formula & space group & functional & result \\
\hline
AuGaS2 & R-3m & PBEsol & elastic constant C13 54.92 GPa; elastic constant C33 327.7 GPa; elastic constant C44 8.87 GPa; Poisson's ratio (Voigt–Reuss–Hill average) 0.368 \\
HgZn4S5 & I-4m2 & HSE06 & elastic constant C13 59.68 GPa; elastic constant C33 97.85 GPa; elastic constant C44 41.40 GPa; Poisson's ratio (Voigt–Reuss–Hill average) 0.316; vL (polycrystal) 4.770 km/s; transverse sound velocity vt of the polycrystalline aggregate 2.476 km/s \\
Hf4CoAg & P4/mmm & PBEsol & elastic constant C13 104.1 GPa; elastic constant C33 178.3 GPa; elastic constant C44 69.35 GPa; largest single-site spin moment (m_max) 0.481 Bohr magnetons; Poisson's ratio (Voigt–Reuss–Hill average) 0.307; vL (polycrystal) 4.027 km/s \\
IrPt2Pd & P4/mmm & HSE06 & elastic constant C13 234.4 GPa; elastic constant C33 324.2 GPa; elastic constant C44 108.4 GPa; Poisson's ratio (Voigt–Reuss–Hill average) 0.359; vL (polycrystal) 4.394 km/s; transverse sound velocity vt of the polycrystalline aggregate 2.063 km/s \\
Zn5S4Te & I-4m2 & PBEsol & elastic constant C13 57.87 GPa; elastic constant C33 94.64 GPa; elastic constant C44 41.59 GPa; Poisson's ratio (Voigt–Reuss–Hill average) 0.308; vL (polycrystal) 4.934 km/s; transverse sound velocity vt of the polycrystalline aggregate 2.599 km/s \\
KLi2BN2 & I4/mmm & PBEsol & elastic constant C13 36.03 GPa; elastic constant C33 99.96 GPa; elastic constant C44 18.31 GPa; Poisson's ratio (Voigt–Reuss–Hill average) 0.289; vL (polycrystal) 6.657 km/s; transverse sound velocity vt of the polycrystalline aggregate 3.625 km/s \\
Ba2CuAg & R3m & PBEsol & elastic constant C13 8.79 GPa; elastic constant C33 21.82 GPa; elastic constant C44 5.08 GPa; direction-averaged Drude plasma frequency 2.880 eV; ħω_p,ab 3.029 eV; free-carrier plasma energy in the c direction 2.557 eV \\
Cd4HgS5 & R3m & PBEsol & elastic constant C13 43.93 GPa; elastic constant C33 95.32 GPa; elastic constant C44 14.91 GPa; Poisson's ratio (Voigt–Reuss–Hill average) 0.371; vL (polycrystal) 3.943 km/s; transverse sound velocity vt of the polycrystalline aggregate 1.784 km/s \\
Mg3CdZn4S8 & P3m1 & PBEsol & elastic constant C13 43.93 GPa; elastic constant C33 118.9 GPa; elastic constant C44 19.19 GPa; Poisson's ratio (Voigt–Reuss–Hill average) 0.341; vL (polycrystal) 5.334 km/s; transverse sound velocity vt of the polycrystalline aggregate 2.622 km/s \\
CdSc4P4S & R3m & PBEsol & elastic constant C13 56.79 GPa; elastic constant C33 85.03 GPa; elastic constant C44 7.33 GPa; Poisson's ratio (Voigt–Reuss–Hill average) 0.435; vL (polycrystal) 5.103 km/s; transverse sound velocity vt of the polycrystalline aggregate 1.728 km/s \\
BaIrNiGa & R3m & PBEsol & elastic constant C13 31.48 GPa; elastic constant C33 112.7 GPa; elastic constant C44 7.42 GPa; direction-averaged Drude plasma frequency 2.215 eV; ħω_p,ab 2.582 eV; free-carrier plasma energy in the c direction 1.176 eV \\
Mg2SeTe & R-3m & PBEsol & elastic constant C13 32.60 GPa; elastic constant C33 103.6 GPa; elastic constant C44 38.53 GPa; Poisson's ratio (Voigt–Reuss–Hill average) 0.229; vL (polycrystal) 4.791 km/s; transverse sound velocity vt of the polycrystalline aggregate 2.841 km/s \\
La3YSe6 & P3m1 & PBEsol & elastic constant C13 48.57 GPa; elastic constant C33 49.34 GPa; elastic constant C44 35.51 GPa; Poisson's ratio (Voigt–Reuss–Hill average) 0.369; vL (polycrystal) 3.579 km/s; transverse sound velocity vt of the polycrystalline aggregate 1.630 km/s \\
TiNbPd2 & P4/mmm & PBEsol & elastic constant C13 149.5 GPa; elastic constant C33 321.9 GPa; elastic constant C44 105.1 GPa; Poisson's ratio (Voigt–Reuss–Hill average) 0.336 \\
B7NP6 & I-4m2 & PBEsol & elastic constant C13 91.22 GPa; elastic constant C33 370.6 GPa; elastic constant C44 117.5 GPa; Poisson's ratio (Voigt–Reuss–Hill average) 0.196; hardness (Vickers, empirical estimate) 21.02 GPa; vL (polycrystal) 10.98 km/s \\
niobium digermanide (NbGe2) & I4/mmm & LDA & elastic constant C13 85.92 GPa; elastic constant C33 350.7 GPa; elastic constant C44 162.9 GPa; Poisson's ratio (Voigt–Reuss–Hill average) 0.189; vL (polycrystal) 6.307 km/s; transverse sound velocity vt of the polycrystalline aggregate 3.908 km/s \\
SrCoO6Br & P312 & LDA+U & elastic constant C13 71.42 GPa; elastic constant C33 161.6 GPa; elastic constant C44 54.19 GPa; Poisson's ratio (Voigt–Reuss–Hill average) 0.297; vL (polycrystal) 6.460 km/s; transverse sound velocity vt of the polycrystalline aggregate 3.470 km/s \\
Sc2ZrGa & P4/mmm & PBEsol & elastic constant C13 66.83 GPa; elastic constant C33 102.4 GPa; elastic constant C44 76.38 GPa; direction-averaged Drude plasma frequency 3.847 eV; ħω_p,ab 4.211 eV; product of resistivity and electron mean free path, averaged over directions 12.12 10⁻¹⁶ Ω m² \\
Zn5SeTe4 & I-4 & PBEsol & elastic constant C13 42.11 GPa; elastic constant C33 74.21 GPa; elastic constant C44 33.51 GPa; Poisson's ratio (Voigt–Reuss–Hill average) 0.296; vL (polycrystal) 3.888 km/s; transverse sound velocity vt of the polycrystalline aggregate 2.094 km/s \\
Be2HgZnS4 & R3m & PBEsol & elastic constant C13 50.33 GPa; elastic constant C33 179.1 GPa; elastic constant C44 33.36 GPa; Poisson's ratio (Voigt–Reuss–Hill average) 0.300; vL (polycrystal) 5.134 km/s; transverse sound velocity vt of the polycrystalline aggregate 2.745 km/s \\
BaPbSe2 & P6_3/mmc & LDA & elastic constant C13 38.06 GPa; elastic constant C33 88.67 GPa; elastic constant C44 36.62 GPa; Poisson's ratio (Voigt–Reuss–Hill average) 0.289; vL (polycrystal) 3.513 km/s; transverse sound velocity vt of the polycrystalline aggregate 1.912 km/s \\
WAgPtNi & I-4m2 & PBEsol & elastic constant C13 219.2 GPa; elastic constant C33 337.9 GPa; elastic constant C44 116.3 GPa; direction-averaged Drude plasma frequency 3.712 eV; ħω_p,ab 4.256 eV; free-carrier plasma energy in the c direction 2.258 eV \\
Cd2GeSiP4 & I-4 & PBEsol & elastic constant C13 62.17 GPa; elastic constant C33 103.3 GPa; elastic constant C44 51.66 GPa; Poisson's ratio (Voigt–Reuss–Hill average) 0.287; vL (polycrystal) 5.460 km/s; transverse sound velocity vt of the polycrystalline aggregate 2.982 km/s \\
CsBiS2 & R3m & r²SCAN & elastic constant C13 24.60 GPa; elastic constant C33 77.04 GPa; elastic constant C44 20.40 GPa; Poisson's ratio (Voigt–Reuss–Hill average) 0.275; vL (polycrystal) 3.522 km/s; transverse sound velocity vt of the polycrystalline aggregate 1.961 km/s \\
Hf2Sn & I4/mmm & PBEsol & elastic constant C13 83.02 GPa; elastic constant C33 189.4 GPa; elastic constant C44 93.24 GPa; Poisson's ratio (Voigt–Reuss–Hill average) 0.323 \\
PbMg4SeTe4 & I4/mmm & PBEsol & elastic constant C13 22.93 GPa; elastic constant C33 104.4 GPa; elastic constant C44 25.31 GPa; Poisson's ratio (Voigt–Reuss–Hill average) 0.245; vL (polycrystal) 4.029 km/s; transverse sound velocity vt of the polycrystalline aggregate 2.340 km/s \\
WVIr2 & P4/mmm & PBEsol & elastic constant C13 237.0 GPa; elastic constant C33 506.0 GPa; elastic constant C44 201.7 GPa; direction-averaged Drude plasma frequency 7.161 eV; ħω_p,ab 7.514 eV; free-carrier plasma energy in the c direction 6.395 eV \\
Mg4SSe2Te & R3m & PBEsol & elastic constant C13 31.14 GPa; elastic constant C33 76.59 GPa; elastic constant C44 11.53 GPa; Poisson's ratio (Voigt–Reuss–Hill average) 0.358; vL (polycrystal) 4.496 km/s; transverse sound velocity vt of the polycrystalline aggregate 2.115 km/s \\
ScPt2In & I-4m2 & PBEsol & elastic constant C13 123.4 GPa; elastic constant C33 219.9 GPa; elastic constant C44 54.48 GPa; direction-averaged Drude plasma frequency 4.678 eV; ħω_p,ab 5.086 eV; free-carrier plasma energy in the c direction 3.730 eV \\
Ni2AgGa & I4/mmm & PBEsol & elastic constant C13 157.1 GPa; elastic constant C33 205.6 GPa; elastic constant C44 73.79 GPa; Poisson's ratio (Voigt–Reuss–Hill average) 0.373; vL (polycrystal) 4.942 km/s; transverse sound velocity vt of the polycrystalline aggregate 2.224 km/s \\
YSc3In2N6 & P3m1 & HISS & elastic constant C13 100.5 GPa; elastic constant C33 431.0 GPa; elastic constant C44 123.4 GPa; Poisson's ratio (Voigt–Reuss–Hill average) 0.231; vL (polycrystal) 8.041 km/s; transverse sound velocity vt of the polycrystalline aggregate 4.753 km/s \\
CsCaH2F & P4/mmm & PBEsol & elastic constant C13 17.66 GPa; elastic constant C33 104.1 GPa; elastic constant C44 22.72 GPa; Poisson's ratio (Voigt–Reuss–Hill average) 0.207; vL (polycrystal) 4.283 km/s; transverse sound velocity vt of the polycrystalline aggregate 2.603 km/s \\